- Bi2S3, two-dimensional structure, two layers, turned 180°, S over Bi: rev-vdW-DF2 CBM depth below vacuum 5.51 eV
- Bi2SeTe2, two-dimensional structure, two layers, turned 180°, Te over Se: PBE+D3(BJ) (remark: doubtful) CBM depth below vacuum 5.13 eV
- InGaSeTe, sheet, two layers, turned 180°, Te over In: r2SCAN+D3(BJ) (remark: doubtful) CBM depth below vacuum 4.45 eV
- PbBr2, two-dimensional structure, two layers, parallel, Br over Br: optB88-vdW CBM depth below vacuum 4.40 eV